First-principles data

Cs2RhBr2Cl4 [I4/mmm] by r2SCAN+rVV10 → cell volume per atom 29.5 Å³/atom